Computed values

* orthorhombic SrPd2Zn5 [Immm]: r2SCAN (remark: metallic, and in good metals electrons carry most of the heat) ratio of bulk to shear moduli (K/G) 3.07, longitudinal sound velocity 3.60 km s⁻¹, transverse acoustic velocity 1.71 km s⁻¹, mean sound speed 1.93 km s⁻¹, Debye temperature TD 217 K, minimum lattice thermal conductivity 0.56 W/m·K
* orthorhombic Ag2CdSiSe2S2 [Fmm2]: r2SCAN ratio of bulk to shear moduli (K/G) 3.74, longitudinal sound velocity 3.97 km s⁻¹, transverse acoustic velocity 1.76 km s⁻¹, mean sound speed 1.99 km s⁻¹, Debye temperature TD 206 K, minimum lattice thermal conductivity 0.50 W/m·K
* orthorhombic Ba2MgPt2 [Immm]: r2SCAN (remark: metallic, and in good metals electrons carry most of the heat) ratio of bulk to shear moduli (K/G) 2.40, longitudinal sound velocity 2.81 km s⁻¹, transverse acoustic velocity 1.46 km s⁻¹, mean sound speed 1.63 km s⁻¹, Debye temperature TD 161 K, minimum lattice thermal conductivity 0.35 W/m·K
* Tutton salt K2Co(SO4)2·6H2O: r2SCAN+U ratio of bulk to shear moduli (K/G) 2.45, longitudinal sound velocity 4.39 km s⁻¹, transverse acoustic velocity 2.26 km s⁻¹, mean sound speed 2.53 km s⁻¹, Debye temperature TD 344 K, minimum lattice thermal conductivity 1.0 W/m·K